Within r²SCAN+D4, monoclinic CH₇N₇O₄ [Pc] (+1.5% biaxial strain parallel to (001), zero out-of-plane strain) is found to have a strain energy of 0.496 meV per atom and a mean in-plane stress σ∥ (positive = tensile) of 0.546 GPa.
Within PBEsol, tetragonal NbIr [P4/mmm] (under uniaxial strain of +1% in the [001] direction) (remark: doubtful) is found to have a strain energy of 1.410 meV per atom.
Within HSE06, tetragonal BaCu₂O₂ [I4₁/amd] (+3% biaxial strain parallel to (110), zero out-of-plane strain) (remark: doubtful: two programs disagree under PBEsol) is found to have a strain energy of 14.49 meV per atom.
Within GFN1-xTB (tight binding), Pb6CdSTe6 [R3m] (+1% biaxial strain in the (0001) plane, other dimensions held) is found to have a strain energy of 2.489 meV per atom and a mean in-plane stress σ∥ (positive = tensile) of 1.345 GPa.